DFT results

| Compound | Symmetry | Theory | DOS within ~0.4 eV of EF [states/eV per atom] |
|---|---|---|---|
| ordered NiS0.5Se0.5 | R-3m | LDA | 0.759 |